Calculated properties

compound  symmetry  method  remark  bulk-to-shear modulus ratio  longitudinal acoustic velocity [km/s]  v_t [km/s]  average elastic wave velocity v_m [km/s]  Debye temperature [K]  κ_ph,min [W/(m K)]
F₅FeO₂Zn  Imma  r2SCAN+U  -  1.64  4.41  2.56  2.84  354  0.93
Co₂GePY  I4mm  DFT-r2SCAN  metallic, and in good metals electrons carry most of the heat  1.60  6.11  3.57  3.95  480  1.2
AuBaLaSe₃  Cmcm  r2SCAN+rVV10  -  2.22  3.33  1.77  1.98  193  0.41
CsO₁₈P₆VZn  P1  r2SCAN+U  -  1.68  4.99  2.88  3.19  387  0.99
BiMgO₆Te  P-31c  DFT-r2SCAN  metallic, and in good metals electrons carry most of the heat  1.78  5.96  3.38  3.76  484  1.3
BiO₈RuSc₂  Cmmm  DFT-r2SCAN  -  2.25  6.87  3.63  4.06  525  1.5
C5H3NOS  P21/c  r2SCAN+rVV10  -  2.18  3.63  1.94  2.16  280  0.79
tetragonal Ru₂Sn₃  -  DFT-r2SCAN  metallic, and in good metals electrons carry most of the heat  2.19  4.82  2.57  2.87  319  0.77
Mg₄Pd₃Zn  P4/mmm  DFT-r2SCAN  metallic, and in good metals electrons carry most of the heat  2.50  4.64  2.37  2.66  314  0.82
Mo₃O₈Zn₂  P6₃mc  r2SCAN+U  -  2.54  6.77  3.44  3.86  516  1.5
Br₄PdRbTl  Pmmm  r2SCAN+rVV10  -  1.83  2.34  1.32  1.46  134  0.26
Se₅Si₂Sr₂  P2₁/c  r2SCAN+rVV10  -  1.69  3.87  2.22  2.47  249  0.53
B₄CrTb  Pbam  DFT-r2SCAN  metallic, and in good metals electrons carry most of the heat  0.97  8.28  5.45  5.97  828  2.3
FLa₄N₃  Cmmm  DFT-r2SCAN  metallic, and in good metals electrons carry most of the heat  1.92  5.31  2.94  3.28  371  0.90
BrClK  C2/m  r2SCAN+rVV10  -  2.30  3.02  1.58  1.77  165  0.34
BaCa₂LaRh  P4/mmm  DFT-r2SCAN  metallic, and in good metals electrons carry most of the heat  1.80  3.39  1.92  2.13  189  0.36